Simulation summary

We ran r2SCAN+rVV10 on Tm2HoK3S6 (C2/m) and found that its formation energy is -2.21 eV per atom.
We ran DFT (r2SCAN) on Fe2ScB2C (I4/mmm) and found that its formation energy is -0.35 eV per atom.
We ran r2SCAN+rVV10 on Rb2N3I (P4/mbm) and found that its formation energy is -0.74 eV per atom.
We ran DFT (r2SCAN) on Al2ScGe2 (P-3m1) and found that its formation energy is -0.38 eV per atom.
When Y6CO2N3 (C2/m) is calculated with DFT (r2SCAN), the formation energy is -2.21 eV per atom.
We ran r2SCAN+U on Co3La4O10 (P2_1/c) and found that its formation energy is -2.76 eV per atom.
We ran r2SCAN+rVV10 on Np2CrK2S6 (C2/m) and found that its formation energy is -1.64 eV per atom.
We ran r2SCAN+rVV10 on Sn3LiI8 (R-3m) and found that its formation energy is -0.62 eV per atom.
When IrLiRb2H6 (P-3m1) is calculated with DFT (r2SCAN), the formation energy is -0.52 eV per atom.
We ran DFT (r2SCAN) on Ce2Pt4BeSi3 (P-4m2) and found that its formation energy is -1.11 eV per atom.
We ran DFT (r2SCAN) on AlGaSc6 (P4/mmm) and found that its formation energy is -0.31 eV per atom.
We ran DFT (r2SCAN) on ThP4O12 (P-1) and found that its formation energy is -2.70 eV per atom.
We ran r2SCAN+rVV10 on CsSn3Cl8 (Cm) and found that its formation energy is -1.34 eV per atom.
We ran r2SCAN+rVV10 on Pt3AuBi8 (R-3) and found that its formation energy is -0.20 eV per atom.
We ran DFT (r2SCAN) on GaZn2Rh4Ti (P4/mmm) and found that its formation energy is -0.78 eV per atom.
We ran r2SCAN+rVV10 on In2Tl3NaBr6 (C2/m) and found that its formation energy is -0.98 eV per atom.